F₂ on the hydroxylated (001) facet of anatase-phase TiO₂ carrying 4.7 terminal OH groups per nm², coverage 0.78 per nm², reacted: split into 2 × F (on Ti), 1 F-F bond opened by rev-vdW-DF2//r²SCAN+rVV10 (remark: not checked against measurements; the real surface's reconstruction is left out; other products may be lower) → reactive adsorption energy from the gas (negative if exothermic) -2.15 eV
low quartz (SiO₂), pair made of a N-on-O substitution and a C-on-O substitution, charge 0, C1 symmetry by PBEsol at r²SCAN's lattice → bond length C-N (at the defect) 1.451 Å
GaAs, Mn-on-Ga substitution, net spin 4 μB at charge 0 and 5 μB at charge -1 by HISS (remark: depends on the cell's size; such values missed their lab check) → relaxation energy (charge 0, from the geometry of charge -1) 0.04 eV, Huang Rhys factor (charge 0, from the geometry of charge -1) 2.3, effective phonon energy (charge 0, along the 0/-1 configuration coordinate) 15 meV, relaxation energy (charge -1, from the geometry of charge 0) 0.05 eV, Huang Rhys factor (charge -1, from the geometry of charge 0) 2.7, effective phonon energy (charge -1, along the 0/-1 configuration coordinate) 18 meV
Cu (111), bare, isopropoxodimethylaluminium adsorbed on a full inhibitor layer of butanethiol (bound by BuSH → C4H9S* + ½ H2; 6.1 per nm²), 1.48 nm² cell by optB88-vdW//r²SCAN+rVV10 (remark: not checked against measurements) → molecular adsorption energy (negative if bound) -0.54 eV
HfSiO₄ (I4₁/amd), pair made of a vacancy on the Si sublattice and a vacancy on the O sublattice, charge -2 by r2SCAN meta-GGA (remark: such values missed their lab check) → initial-state O 1s binding-energy shift from the perfect crystal (one atom 2.0 Å from the defect's centre) -2.00 eV, initial-state O 1s binding-energy shift from the perfect crystal (mean over 2 atoms 2.2 Å from the defect's centre) -2.48 eV, initial-state O 1s binding-energy shift from the perfect crystal (mean over 2 atoms 3.0 Å from the defect's centre, the lower in value of 2 sorts there) -0.52 eV, initial-state O 1s binding-energy shift from the perfect crystal (mean over 3 atoms 3.0 Å from the defect's centre, the higher in value of 2 sorts there) -0.15 eV, initial-state Si 2p binding-energy shift from the perfect crystal (one atom 3.3 Å from the defect's centre) -0.38 eV, initial-state O 1s binding-energy shift from the perfect crystal (one atom 3.5 Å from the defect's centre) -0.62 eV
glassy InGaZnO₄, O atom (bonded to 2 In and 2 Ga; 3.23 Å from the defect) at an O vacancy (charge +2; the missing O was bonded to 2 In, 1 Ga and 1 Zn; nearest metals Ga at 2.2 Å, Zn at 2.4 Å, In at 2.4 Å, In at 3.0 Å and Zn at 3.4 Å) by LAK on r²SCAN geometries (remark: such values missed their lab check; a learned potential made the glass) → quadrupole coupling C_Q of ¹⁷O 2.83 MHz
InAs (F-43m) with Y on 6.25% of the In sites (1.1×10²¹ cm⁻³), periodic array of neutral dopants, at the undoped r2SCAN+rVV10 lattice, no spin-orbit coupling by r2SCAN meta-GGA (remark: not checked against measurements) → band velocity relative to the undoped band's (corrected for the array's band folding, conduction band, at the level that one electron per dopant would reach) 1.02, spectral weight kept by the unfolded band (conduction band, at the level that one electron per dopant would reach) 84 %, share of the band on Y (conduction band, at the level that one electron per dopant would reach) 4.3 %, share of the band on the replaced atom before doping (conduction band, at the level that one electron per dopant would reach) 3.4 %
interstitial O near the interface of amorphous HfO2 on amorphous In3GaZn2O8, 1.8 Å into the amorphous In3GaZn2O8 from interface 1, bonded to 1 Hf + 1 O at charge +2, bonded to 1 Hf + 2 Zn at charge -2 by r2SCAN meta-GGA (remark: one site in one model; the glass itself may hold the carrier; its depth differs with its charge; the same calculation in HSE06 missed its lab check) → transition level above valence band of amorphous In3GaZn2O8 (0/-2) 0.65 eV
NiAl (Pm3̄m), bound N–vacancy pair, with the vacancy on the Ni site,, N next to 1 Ni and 4 Al by r2SCAN meta-GGA → Bader charge of N -2.23 e, Bader volume of N 13.5 Å³
C in an interstitial site at the commensurate RuAl(110)/TaN(0001) interface, TaN in the WC-type structure with Ta termination, one solute atom per 1.51 nm², matched at 6:10 surface cells, rotated by 24.7°, TaN strained by 1.6% and -0.5% by RPBE (remark: the same calculation in r2SCAN missed its lab check; an idealized interface, with no sites tried inside the TaN; a lower, rearranged form isn't counted; the conductor would break within itself first) → Rice-Wang change in the work of separation per solute atom (negative if embrittling) (solute on the RuAl fracture surface) 0.17 eV
vapor-phase ligand metathesis of TiBr₄ with Al(CH₃)₃ giving Ti(CH₃)Br₃ and Al(CH₃)₂Br by transition-state theory with Eckart tunneling on r²SCAN-D4//ωB97X-D3(BJ) (remark: not checked against measurements; overstated, as the saddle lies below the reactants) → log10 of the rate constant in cm³ molecule⁻¹ s⁻¹ (100 °C, high-pressure limit) -15.7, log10 of the rate constant in cm³ molecule⁻¹ s⁻¹ (200 °C, high-pressure limit) -15.5, log10 of the rate constant in cm³ molecule⁻¹ s⁻¹ (300 °C, high-pressure limit) -15.3, log10 of the rate constant in cm³ molecule⁻¹ s⁻¹ (400 °C, high-pressure limit) -15.1
TiF* → Ti* + F* on the N,Ti-terminated (100) face of TiN by harmonic transition-state theory on rev-vdW-DF2 (remark: this method missed its lab check on barriers) → log10 of the forward rate constant in s⁻¹ (200 °C) -1.7, log10 of the forward rate constant in s⁻¹ (300 °C) 0.7, log10 of the forward rate constant in s⁻¹ (400 °C) 2.4, log10 of the backward rate constant in s⁻¹ (300 °C, per site at unit coverages) 10.6
LiAu₃Sn₄ (P6₃mc), r2SCAN structure by LAK → ballistic conductance per area (across the (0001) plane) 0.232 ×10¹⁵ S/m², ballistic conductance per area (across the (10-10) plane) 0.418 ×10¹⁵ S/m², ballistic conductance per area (across the (11-20) plane) 0.422 ×10¹⁵ S/m², ballistic conductance per area (across the (10-11) plane) 0.418 ×10¹⁵ S/m²
ionization equilibrium [CrO₂(O₂)(OH)]⁻ ⇌ H⁺ + [CrO₃(O₂)]²⁻ in water, ligand, in any protonation state: peroxide by ωB97M-V/SMD//B3LYP-D4 with no outer waters and a literature proton hydration energy (remark: this method missed its lab check; the method's mean absolute error on like measurements is 4.1 log units) → pKa at 25 °C 15.9, standard Gibbs energy of reaction at 25 °C 90.6 kJ/mol
glassy In₂O₃, O atom (bonded to 3 In; 3.09 Å from the defect) at an O vacancy (charge 0; the missing O was bonded to 3 In; nearest metals In at 1.9 Å, In at 2.4 Å, In at 3.1 Å, In at 3.7 Å and In at 3.8 Å) by HSE06 on r²SCAN geometries (remark: such values missed their lab check; a learned potential made the glass; the structure isn't a minimum in HSE06; it may ionize in a larger cell; includes a lasting rearrangement of the glass) → quadrupole coupling C_Q of ¹⁷O -4.76 MHz
the gas-phase reaction Nb(NEtMe)5 → NbH(NEtMe)4 + MeN=CHMe by transition-state theory on PBE0-D3(BJ) (remark: not checked against measurements) → log10 of the high-pressure rate constant in s⁻¹ (200 °C) -2.9, log10 of the high-pressure rate constant in s⁻¹ (300 °C) -0.1, log10 of the high-pressure rate constant in s⁻¹ (400 °C) 1.9
amorphous multicomponent oxide with In, Ga and Zn cations in a mole ratio of 3:1:2, Ga atom (bonded to 4 O; 2.89 Å from the defect) at interstitial H (charge -1; as H on metal; nearest metals Zn at 1.7 Å, In at 2.0 Å, Ga at 2.9 Å, Zn at 2.9 Å and Zn at 3.2 Å) by LAK on r²SCAN geometries (remark: such values missed their lab check; a learned potential made the glass; usually not the lowest form at this charge; the sign means little, as η is near 1) → quadrupole coupling C_Q of ⁷¹Ga -9.1 MHz
gaseous BiMe2(iBu) by PBE0-D3(BJ) → dipole moment 0.39 D, HOMO energy -6.38 eV, calculated HOMO-LUMO gap 6.18 eV, zero-point energy 506.6 kJ/mol, standard entropy at 298 K 458 J/(mol K), harmonic wavenumber of the strongest infrared band 3103 cm-1
gaseous CuFCl, name: chlorofluorocopper by ωB97M-V//ωB97X-D3(BJ) → Cl 3p share of the orbital emptied by vertical ionization 91 %, Cu 3d share of the orbital emptied by vertical ionization 6 %, root-mean-square radius of the orbital emptied by vertical ionization 1.3 Å
the gas-phase reaction W(CO)5(CNMe) → W(CO)5 + CNMe, CNMe: methyl isocyanide by PBE0-D3(BJ) (remark: this method missed its lab check) → bond dissociation enthalpy at 298 K 217.4 kJ/mol, reaction entropy at 298 K and 1 bar 155 J/(mol K)
gas-phase dissociative electron attachment e⁻ + TiCl3(OPh) → TiCl3⁻ + OPh by r²SCAN-D4//ωB97X-D3(BJ) (remark: not checked against measurements) → thermochemical threshold energy at 0 K 1.59 eV
gas-phase reaction between SiH₃CH₃ and atomic Br yielding SiH₂CH₃ and HBr by abstraction by collision-limit rate theory on ωB97M-V//ωB97X-D3(BJ) (remark: no saddle was found, and the real rate may be far lower) → log10 of an upper bound on the reaction probability per collision (100 °C, high-pressure limit) -2.7, log10 of an upper bound on the reaction probability per collision (200 °C, high-pressure limit) -1.8, log10 of an upper bound on the reaction probability per collision (300 °C, high-pressure limit) -1.1, log10 of an upper bound on the reaction probability per collision (400 °C, high-pressure limit) -0.7
amorphous Si₃N₄ film surface with NH₂ and NH site densities of 4.3 and 4.3 nm⁻², respectively, reaction NH2* + aniline → NHPh* + NH3, 1.16 nm² cell, gas at 10 Pa by transition-state theory on rev-vdW-DF2//r²SCAN+rVV10 (remark: this method missed its lab check on sticking probabilities; its edge-sharing tetrahedra may be unusually reactive; one patch of a glass that a learned potential made; the adsorbed and transition states count from slightly different forms of the surface; the slab has a lower form; with estimated vibrations) → Arrhenius activation energy of the reaction from the adsorbed state (250 °C) 1.67 eV, log10 of the rate constant of the reaction from the adsorbed state in s⁻¹ (250 °C) -4.5
Mo, pair made of the vacancy and substitutional Ge, in the lowest form on its migration path by RPBE (remark: the same calculation in PBEsol missed its lab check) → lowest principal value of the elastic dipole (positive if it expands the crystal) -11.6 eV, middle principal value of the elastic dipole (positive if it expands the crystal) -10.4 eV, highest principal value of the elastic dipole (positive if it expands the crystal) -10.4 eV